Simulation summary

Crystal; System; Method; Remark; O 1s binding energy shift in the initial-state approximation, relative to the O mean in the pristine film [eV]; O 1s binding energy shift in the initial-state approximation, relative to the same atom without the defect [eV]
amorphous InGaZnO4 of low density (5.53 g/cm³); "O atom (bonded to 1 Ga and 2 Zn; 3.08 Å from the defect) at an O vacancy holding two H (charge 0; as two H on metals; the missing O was bonded to 1 In, 1 Ga and 1 Zn; nearest metals Zn at 2.6 Å, In at 2.6 Å, Ga at 2.7 Å, Zn at 2.9 Å and Zn at 3.2 Å)"; r²SCAN; "not checked against measurements; a learned potential made the glass; with the core hole its sign may differ"; -0.57; -0.10